Compound & Symmetry & Case & Functional & Result \\
\hline
La2Ag3GaAl4 & P-4m2 & V_La^× defect, 30-atom simulation cell & r2SCAN & average nearest-neighbor outward relaxation at the defect site -0.005 Å; maximum displacement of a host atom from its unrelaxed position 0.071 Å \\
pyrite-type SiN2 & - & Co_Si defect, 1 out of 16 & r²SCAN+rVV10 & net spin magnetic moment per cell 1 μ_B; largest local magnetic moment (spin contribution) 0.799 μ_B \\
LaSe2 & Pma2 & I substituting for Se (site 1 of 4), 1 in 16 & r2SCAN & a-axis lattice constant 8.608 Å; b-axis length 4.338 Å; cell length c 8.602 Å; average nearest-neighbor distance at the 5-coordinate dopant site 3.313 Å; change in cell volume per atom 1.782 % \\
InBr2 & Pnna & Pb_In defect (4-fold site), 1 out of 16 & HSE06 & calculated maximum gap around the Fermi energy 2.433 eV; calculated energy gap between occupied and unoccupied states 0.000 eV \\